DFT results

the transition state of the gas-phase abstraction SiH(CH3)3 + CH3 → Si(CH3)3 + CH4, doublet path by ωB97X-D3(BJ) → breaking Si–H bond length 1.63 Å, Mayer bond order of the breaking Si–H bond 0.69, length of the forming C–H bond 1.55 Å, Mayer bond order of the developing carbon–hydrogen bond 0.32
the transition state of the gas-phase reaction MoH2Cp2 + SiCl(OSiH3)3 → MoHCp2Cl + SiH(OSiH3)3, singlet path; second reactant: a molecular model of a chloride; surface modeled: silica by ωB97X-D3(BJ) → length of the forming Si–H bond 1.48 Å, Mayer bond order of the developing silicon–hydrogen bond 0.75
transition state for the insertion reaction SiH(CH3)3 + SiCl2 → CH3Si(CH3)2SiHCl2 in the gas phase, singlet path by ωB97X-D3(BJ) → breaking Si–H bond length 1.82 Å, Mayer bond order of the breaking Si–H bond 0.33, r_Si–Si (bond being formed) 2.39 Å, MBO(Si–Si) for the bond being formed 0.71, length of the forming Si–H bond 1.63 Å, Mayer bond order of the developing silicon–hydrogen bond 0.59
second intermediate in the aqueous cleavage of the Si-H bond of Si(OSiH3)2(SiH3)-H (a cluster model of silicon's native oxide) by OH⁻ with N(CH3)4⁺, 3 further explicit waters, etchant at 1 mol/L, its parts already together, associative path; at this point: with the bond broken and a new group on the center by B3LYP-D4/C-PCM → Si–H(leaving group) distance 3.448 Å
homogeneous gas-phase reaction in which SiH(CH3)2(N(CH3)2) exchanges a ligand with AlH3 to yield SiH2(CH3)(N(CH3)2) and AlH2(CH3) by ωB97X-D3(BJ) → r(Si–H) for the bond formed in the first product 1.49 Å, Mayer bond order of the first product's new silicon–hydrogen bond 0.95, Hirshfeld charge of Si in the first product 0.36 e, Al–C internuclear separation for the new bond in the second-listed product 1.95 Å, Mayer bond order (MBO) of the newly formed Al–C bond in the second product 1.07, Hirshfeld partial charge q(Al) in the second product 0.52 e
the second transition state in the aqueous cleavage of the Si-H bond of SiH2(SiH3)-H (a cluster model of silicon) by HF2⁻ with NH4⁺, 3 further explicit waters, etchant at 1 mol/L, its parts already together, associative path; at this point: Si-H breaks and H transfer by B3LYP-D4/C-PCM → Si–H(leaving group) distance 1.823 Å, imag. freq. (abs. value) 452 cm^-1
transition state of the gas-phase protolysis SiH2(N(CH3)2)(NH2) + NH3 → SiH(N(CH3)2)(NH2)2 + H2, singlet path by ωB97X-D3(BJ) → breaking Si–H bond length 1.89 Å, Mayer bond order of the breaking Si–H bond 0.42, breaking H–N bond length 1.24 Å, Mayer bond order of the breaking H–N bond 0.44, length of the forming Si–N bond 1.87 Å, Mayer bond order of the developing silicon–nitrogen bond 0.73
the first transition state in the aqueous oxidation of the Si-H bond of Si(OSiH3)(SiH3)2-H (a cluster model of silicon's native oxide) by peracetic acid with HF, 3 further explicit waters, etchant at 1 mol/L, its parts already together, multistep oxidation; at this point: Si-O forms and 3 H transfers by B3LYP-D4/C-PCM → Si–H(leaving group) distance 1.538 Å, imag. freq. (abs. value) 72 cm^-1, length of the forming Si–O bond 2.126 Å, attack angle relative to the bond to the leaving group 173 °
homogeneous gas reaction in which RhCl3 and SiH2Cl2 swap ligands to yield RhHCl2 and SiHCl3 by ωB97X-D3(BJ) → Si–H bond length (reacting bond, second reactant) 1.47 Å, Mayer's bond order for the reacting silicon-hydrogen bond in the second-listed reactant 0.94, q_Hirshfeld(Si) in reactant 2 0.35 e
reaction of SiH3N(CH3)2 with HBr to form SiH2BrN(CH3)2 and H2 in the gas phase by ωB97X-D3(BJ) → bond length r(Si–H) (reactant 1, reacting bond) 1.49 Å, Si-H Mayer BO (reacting bond, reactant 1) 0.95, net charge on the Si atom in reactant 1 by Hirshfeld partitioning 0.34 e, H–Br bond length (reacting bond, second reactant) 1.42 Å, Mayer's bond order for the reacting hydrogen-bromine bond in the second-listed reactant 0.99
the second transition state in the aqueous cleavage of the Si-H bond of SiF3-H by acid hydrolysis with H3O⁺, 3 further explicit waters, etchant at 1 mol/L, associative path; at this point: Si-H breaks and H transfer by B3LYP-D4/C-PCM → Si–H(leaving group) distance 1.707 Å, imag. freq. (abs. value) 459 cm^-1
the third transition state in the aqueous cleavage of the Si-H bond of SiH(NH2)2-H (a cluster model of hydrogen-rich nitride or polysilazane) by HF2⁻, 3 further explicit waters, etchant at 1 mol/L, associative path; at this point: Si-H breaks by B3LYP-D4/C-PCM → Si–H(leaving group) distance 2.694 Å, imag. freq. (abs. value) 262 cm^-1